DFT results

compound; theory; remark; ΔH(298 K) of reaction [kJ mol⁻¹]
gas-phase reaction Hf(OEt)4 → HfH(OEt)3 + MeCHO; ωB97M(2)//PBE0-D3(BJ); not checked against measurements; 221.4